Computed values

## In6 Ir1 S1 Se2 (space group P1, No. 1)
HSE06 results
density of states within about 0.4 eV of the Fermi level: 0.176 states/eV per atom

## Ta5V2C7 (space group R-3m)
PBEsol results
density of states within about 0.4 eV of the Fermi level: 0.378 states/eV per atom
shear modulus (Hill average): 221.1 GPa
Young's modulus (Hill average): 542.8 GPa
elastic constant C11: 611.9 GPa
elastic constant C12: 164.4 GPa
elastic constant C13: 218.3 GPa

## Cu1 Ga1 Mg3 Y3 Zn1 (space group P3, No. 143), neutral missing Mg atom, 27-atom supercell
HSE06 results
density of states within about 0.4 eV of the Fermi level: 0.597 states/eV per atom

## Ru6 Ti5 Zn1 (space group Immm, No. 71)
r2SCAN+SOC results
density of states within about 0.4 eV of the Fermi level: 0.491 states/eV per atom

## RhCu (space group I41/amd), neutral Rh-on-Cu antisite, 32-atom cell
HSE06 results
density of states within about 0.4 eV of the Fermi level: 0.643 states/eV per atom

## Ag2 In1 (space group P-62m, No. 189), In-site Al (site 1 of 2), 1/9 substitution
GAM results
remark: doubtful: the k-mesh, or the interpolation on it, may be too coarse
density of states within about 0.4 eV of the Fermi level: 0.292 states/eV per atom

## Ag1 Pd2 V1 (space group P4/mmm, No. 123), Pd-site Pt, 1/16 substitution
PBEsol results
density of states within about 0.4 eV of the Fermi level: 0.850 states/eV per atom

## Al1 Nb2 Sc1 (space group P4/mmm, No. 123), Sc-site Zr, 1/8 substitution
rVV10 results
density of states within about 0.4 eV of the Fermi level: 0.895 states/eV per atom

## Cu3P (space group P63cm), Sb substituting for P, 1 in 6
TASK results
density of states within about 0.4 eV of the Fermi level: 0.127 states/eV per atom

## P1 Pd6 Sn2 (space group P31m, No. 157)
N12 results
density of states within about 0.4 eV of the Fermi level: 0.292 states/eV per atom

## Al12 Ti1 (space group Im-3, No. 204)
HSE06 results
density of states within about 0.4 eV of the Fermi level: 0.464 states/eV per atom

## Mg1 Pt2 Sc2 (space group P4/mbm, No. 127)
r2SCAN results
density of states within about 0.4 eV of the Fermi level: 0.693 states/eV per atom

## Ag1 Ba2 Sr1 (space group R3m, No. 160), neutral missing Ba atom (3-fold site), 28-atom supercell
HSEsol results
density of states within about 0.4 eV of the Fermi level: 1.018 states/eV per atom

## Cr1 N4 Ta1 W2 (space group P1, No. 1), neutral missing W atom (site 1 of 2), 32-atom supercell
r2SCAN results
density of states within about 0.4 eV of the Fermi level: 0.315 states/eV per atom
spin polarisation near the Fermi level: -7.02 %
net spin moment of the cell: 0.420 μB
largest spin moment on one atom: 2.516 μB

## Ca1 P2 Rh2 (space group I4/mmm, No. 139)
WC results
density of states within about 0.4 eV of the Fermi level: 0.527 states/eV per atom

## Bi1 Cu4 Sn3 (space group Pmm2, No. 25), Bi-site Pb, 1/4 substitution
r2SCAN+SOC results
density of states within about 0.4 eV of the Fermi level: 0.342 states/eV per atom